Within r2SCAN, the Ca-Y-Mg compound Ca₂YMg₅ (I4/mmm) is found to have an average QTAIM charge of Ca of 1.20 e, an average QTAIM charge of Y of 0.69 e and an average QTAIM charge of Mg of -0.62 e. Within r2SCAN, EuAlF₅ (europium aluminum fluoride) (Immm) is found to have an average QTAIM charge of Eu of 1.73 e, an average QTAIM charge of Al of 2.65 e and an average QTAIM charge of F of -0.88 e. Within r2SCAN, ScZr2Zn5 (I4/mmm) is found to have an average QTAIM charge of Sc of 1.42 e, an average QTAIM charge of Zr of 1.07 e and an average QTAIM charge of Zn of -0.71 e. the Ti-Rh compound TiRh₃ (P6₃/mmc) was studied in r2SCAN, where its average QTAIM charge of Ti equals 1.56 e and its average QTAIM charge of Rh equals -0.52 e. Within r2SCAN, the Sc-Ti-Al compound ScTiAl₆ (P4/mmm) is found to have an average QTAIM charge of Sc of 1.24 e, an average QTAIM charge of Ti of 0.90 e and an average QTAIM charge of Al of -0.36 e. Within r2SCAN, the Zr-Ni-Al compound ZrNi₅Al₂ (I4/mmm) is found to have an average QTAIM charge of Zr of 1.61 e, an average QTAIM charge of Ni of -1.08 e and an average QTAIM charge of Al of 1.89 e. CsGaBr3 (P21/c) was studied in r2SCAN+rVV10, where its average QTAIM charge of Cs equals 0.86 e, its average QTAIM charge of Ga equals 0.96 e and its average QTAIM charge of Br equals -0.61 e. DyNi₂B₂C (dysprosium nickel borocarbide) (I4/mmm) was studied in r2SCAN, where its average QTAIM charge of Dy equals 1.77 e, its average QTAIM charge of Ni equals -0.13 e, its average QTAIM charge of B equals 0.48 e and its average QTAIM charge of C equals -2.47 e. Within r2SCAN, Ag3Ga (P-6m2) is found to have an average QTAIM charge of Ag of -0.05 e and an average QTAIM charge of Ga of 0.16 e. Within r2SCAN, MgTa₃S₆ (magnesium tantalum sulfide) (P6₃22) is found to have an average QTAIM charge of Mg of 1.71 e, an average QTAIM charge of Ta of 1.71 e and an average QTAIM charge of S of -1.14 e. Within r2SCAN+U+rVV10, Zn₂MnCl₆ (zinc manganese chloride) (C2/c) is found to have an average QTAIM charge of Zn of 1.18 e, an average QTAIM charge of Mn of 1.47 e and an average QTAIM charge of Cl of -0.64 e. Na₂Er₂O₇B₂ (P2₁/c) was studied in r2SCAN, where its average QTAIM charge of Na equals 0.88 e, its average QTAIM charge of Er equals 2.23 e, its average QTAIM charge of B equals 2.39 e and its average QTAIM charge of O equals -1.57 e. Sn2WF8 (C2/m) was studied in r2SCAN+U+rVV10, where its average QTAIM charge of Sn equals 1.66 e, its average QTAIM charge of W equals 2.77 e and its average QTAIM charge of F equals -0.76 e. Within r2SCAN, K2TiSi3O9 (R3) is found to have an average QTAIM charge of K of 0.89 e, an average QTAIM charge of Ti of 2.46 e, an average QTAIM charge of Si of 3.32 e and an average QTAIM charge of O of -1.58 e. Within r2SCAN, the La-Pd-Zn compound La₃Pd₃Zn₈ (Immm) is found to have an average QTAIM charge of La of 1.45 e, an average QTAIM charge of Pd of -0.81 e and an average QTAIM charge of Zn of -0.24 e. the Ca-Au-Ga compound CaAu₅Ga₂ (Immm) was studied in r2SCAN, where its average QTAIM charge of Ca equals 1.50 e, its average QTAIM charge of Au equals -0.55 e and its average QTAIM charge of Ga equals 0.62 e. NaCdMnCl5 (C2/c) was studied in r2SCAN+U+rVV10, where its average QTAIM charge of Na equals 0.91 e, its average QTAIM charge of Cd equals 1.24 e, its average QTAIM charge of Mn equals 1.42 e and its average QTAIM charge of Cl equals -0.71 e. Within r2SCAN, the La-Ni-Sn compound La₃Ni₂Sn₄ (C2/m) is found to have an average QTAIM charge of La of 1.51 e, an average QTAIM charge of Ni of -0.70 e and an average QTAIM charge of Sn of -0.78 e. Within r2SCAN, RhSi (rhodium silicide) (P2₁/c) is found to have an average QTAIM charge of Rh of -0.87 e and an average QTAIM charge of Si of 0.87 e. Within r2SCAN, the Y-Zn-Al compound Y₃ZnAl₂ (P3̄m1) is found to have an average QTAIM charge of Y of 1.39 e, an average QTAIM charge of Zn of -1.18 e and an average QTAIM charge of Al of -1.50 e. NH₄FeCl₃ (P1) was studied in r2SCAN+U+rVV10, where its average QTAIM charge of N equals -1.14 e, its average QTAIM charge of H equals 0.49 e, its average QTAIM charge of Fe equals 1.34 e and its average QTAIM charge of Cl equals -0.73 e. the Pd-Cu-Zn compound PdCuZn₂ (Fm3̄m) was studied in r2SCAN, where its average QTAIM charge of Pd equals -0.65 e, its average QTAIM charge of Cu equals -0.04 e and its average QTAIM charge of Zn equals 0.34 e. Within r2SCAN+rVV10, C₁₃H₁₆Ru (P1̄) is found to have an average QTAIM charge of Ru of 0.66 e, an average QTAIM charge of C of -0.09 e and an average QTAIM charge of H of 0.03 e. Within r2SCAN, the Zr-Cr-Ru-Al compound ZrCrRuAl (F4̄3m) is found to have an average QTAIM charge of Zr of 1.34 e, an average QTAIM charge of Cr of -0.01 e, an average QTAIM charge of Ru of -2.30 e and an average QTAIM charge of Al of 0.97 e.